HSE06 gives Pb substituting for Zn in ZnAl2O4 spinel [Fd-3m] (1 in 4) a calculated widest band gap in the vicinity of the Fermi level of 3.011 eV and a calculated energy gap between occupied and unoccupied states of 3.011 eV.
DD-r²SCANH predicts that 8H-SiC [P63mc] has a calculated widest band gap in the vicinity of the Fermi level of 3.066 eV and a calculated energy gap between occupied and unoccupied states of 3.066 eV. As measured, it has a band gap of 2.86 eV (8H, indirect, exciton gap).